formula & case & method & remark & result \\
\hline
Cl-terminated Si(100)-(2×1), one Cl per surface dimer atom & reaction PH2(tBu) → PH(tBu)* + H* (opening one of the surface's Si-Si bonds; PH2(tBu) = (tert-butyl)phosphine), lateral cell area: 1.18 nm² & HSE06-D3(BJ)//r2SCAN+rVV10 & r2SCAN+rVV10 missed its lab check on barriers & energy barrier with respect to the adsorbed state 1.34 eV; apparent barrier (transition state vs. separated reactants) 1.02 eV \\
methylated amorphous SiO2 (a model of SiOCH), with 2.8 Si-CH3 and 1.4 OH per nm², carrying the product of O-H* + MoO2Br2 → O-MoO2Br* + HBr & reaction MoO2Br* + H2 → MoHOBr(OH)*, 1.45 nm² cell & rev-vdW-DF2//r2SCAN+rVV10 & not checked against measurements; one patch of a glass that a learned potential made; the slab may have a lower form & energy barrier with respect to the adsorbed state 1.63 eV; apparent barrier (transition state vs. separated reactants) 1.57 eV; reaction energy to the adsorbed products, relative to the separated reactants 0.61 eV \\